Crystal, Symmetry, experiment, Functional, Remark, Total magnetic moment per atom [Bohr magnetons per atom]
Ca7Sn16ReO32, Cm, -, r2SCAN, the magnetic order is undecided, 0.0
K3TeCl, P21/m, -, r²SCAN+rVV10, -, 0.0
Au5Sn2, C2/c, -, r2SCAN, -, 0.0
Ga₂Ca₂O₅, No. 46, -, r²SCAN+rVV10, -, 0.0
MnCu₄Te₄, No. 164, -, r²SCAN+rVV10, -, 0.0
Pb₂SrCl₆, No. 58, -, r2SCAN, -, 0.0
L10 PtNi, No. 123, "PtNi (disordered, Fm-3m): saturation moment per atom 0.25 μB (disordered, vibrating sample magnetometer)", r2SCAN, -, 0.6
In₈Cu₇PbS₁₆, No. 82, -, r²SCANh, -, 0.0
NbTa₂TeI₇, No. 8, -, HSE06+D3, -, 0.0
KAu6In4, P-6, -, r²SCAN+rVV10, -, 0.0
Ir₅Nb₃, No. 65, -, r2SCAN, the magnetic order is undecided, 0.0
SnTe₂, No. 164, -, optB88-vdW, -, 0.0
XeTe₂O₂F₁₀, No. 14, -, r²SCAN+rVV10, -, 0.0
MgAg₂GeS₄, No. 7, -, r²SCAN+rVV10, -, 0.0
Hf2ZrO, Cc, -, r²SCAN+rVV10, -, 0.0
Ta7Cr, R-3m, -, r2SCAN, -, 0.0
AlPtY, No. 62, -, r2SCAN, -, 0.0
Zn₇Hg₈CaO₁₆, No. 12, -, r²SCANh, -, 0.0
Ir3Si, Cmcm, -, r2SCAN, -, 0.0
Sr3MoO6, R-3, -, r²SCAN+rVV10, -, 0.0
Ge₅Te₆, No. 166, -, r²SCAN+rVV10, -, 0.0
Ti₂PbSrO₆, No. 38, -, r²SCAN+U, -, 0.0
Pb2ZrTiO6, P4mm, -, r²SCAN+rVV10, -, 0.0
Mo₄Ti, No. 166, -, r2SCAN, -, 0.0
Bi₂Zr₃Te, No. 63, -, r²SCAN+rVV10, -, 0.0
SrS₃, No. 41, -, r2SCAN, -, 0.0
ZrGeTe₄, No. 36, -, HSE06+D3, -, 0.0
Zn₂BaAs₂, No. 164, -, r2SCAN, -, 0.0
Ca₆GeO₈, No. 225, -, r2SCAN, -, 0.0
double perovskite Ba2YBiO6, Fm-3m, -, r²SCAN+rVV10, -, 0.0
PtOsSc₂, No. 225, -, r2SCAN, -, 0.0
OsRuHf₂, No. 225, -, r²SCAN+rVV10, -, 0.0